DFT results

1. IrHf2 (No. 227): r2SCAN meta-GGA (remark: has imaginary modes; without LO-TO splitting) highest phonon wavenumber at q = 0 (without LO–TO splitting) 163 1/cm